Computed values

Within DFT (r2SCAN), LuAl3O6 (space group Pnma) is found to have a calculated band gap E_g of 5.92 eV.
Within DFT-PBEsol, C3PtTi2W2 (space group P6_3/mmc) is found to have a density of 12.63 g/cm^3, an E_compound − E_competing phases of 91 meV per atom and a DOS(E_F) of 0.53 per eV per atom.
Within DFT (r2SCAN), Ca2NaSe (space group P4/nmm) is found to have an E_f of -1.12 eV atom⁻¹.
H4MnN2 (space group P4_2/nmc) was studied in r2SCAN+U+rVV10, where its highest magnetic moment on any atom equals 4.07 Bohr magnetons, its μ_0M_s equals 0.00 T and its E(lowest non-FM order) − E(FM) equals -67 meV per magnetic atom.
copper metasilicate (space group P-1) was studied in r2SCAN+U+rVV10 (remark: the magnetic order is undecided), where its highest magnetic moment on any atom equals 0.76 Bohr magnetons, its μ_0M_s equals 0.00 T and its E(lowest non-FM order) − E(FM) equals -1 meV per magnetic atom.
Within r2SCAN+D4, the (0001) surface plane of bismuth antimonide (space group R-3m) is found to have a work function of 3.70 eV.
AgF6Ti (space group P-1) was studied in DFT (r2SCAN), where its highest magnetic moment on any atom equals 0.61 Bohr magnetons, its μ_0M_s equals 0.00 T and its E(lowest non-FM order) − E(FM) equals -5 meV per magnetic atom.
Within DFT-PBEsol, the (105) surface plane of Fe2Si2Sr (space group I4/mmm) (spin-unpolarized) is found to have a work function of 3.20 eV.